DFT results

Task: estimate the RPBE on rescaled r2SCAN geometries result for a free-standing 1.77 nm thick (001) film of NbAs (space group I41md, #109) (12 atomic planes, different top and bottom terminations (top: Nb), ordered array of 8.3 O adatoms per nm² on the upper surface) (remark: not checked against measurements).
Answer: [E(slab + n O) − E(slab) − (n/2) E(O2)]/n without ZPE -3.71 eV